PET-OMat-S (machine-learned potential) run on TiMoSi2C4 (P3m1, trigonal) (remark: without LO-TO splitting) finished: highest optical phonon frequency at Γ = 828 cm-1
HSE06 run on TiAgZn2 (Fm-3m, cubic) finished: theoretical bandgap = 0.00 eV